Crystal; Theory; Work of separation [J/m²]; Shortest distance across the interface [Å]; Contact potential across the interface [eV]
Mg (0001) (P6₃/mmc) deposited on NdHg (110) (Pm3̄m); r2SCAN+rVV10; 1.45; 2.82; 0.369